formula & symmetry & functional & DOS(E$_F$) [per eV per atom] \\
\hline
CoGa2Al & Cmcm & DFT (r2SCAN) & 0.26 \\
orthorhombic La$_2$NiAu$_3$ intermetallic & Pmm2 & DFT (r2SCAN) & 0.72 \\
orthorhombic SrScNi$_{10}$ intermetallic & Pmmm & DFT (r2SCAN) & 0.78 \\
orthorhombic MgMn$_3$Pd$_4$ intermetallic & Fmmm & DFT (r2SCAN) & 0.17 \\
tetragonal Rh$_2$AuBe$_3$ intermetallic & P4/mmm & DFT (r2SCAN) & 0.19 \\
hexagonal Pu$_5$Pb$_4$ intermetallic & P6$_3$/mcm & DFT (r2SCAN) & 1.26 \\
monoclinic niobium nickel sulfide (Nb$_2$NiS$_4$) & C2/m & DFT (r2SCAN) & 0.49 \\
orthorhombic lutetium ruthenium boride (Lu$_2$RuB$_6$) & Pbam & DFT (r2SCAN) & 0.091 \\
La4YSn3 & I4/mcm & DFT (r2SCAN) & 0.83 \\
Y7RuBr12 & R-3 & r2SCAN+rVV10 & 0.24 \\
Hf$_2$SnC MAX phase & P6$_3$/mmc & DFT (r2SCAN) & 0.37 \\
tetragonal lanthanum tantalum vanadium germanide (LaTaVGe$_2$) & I-4m2 & DFT (r2SCAN) & 0.47 \\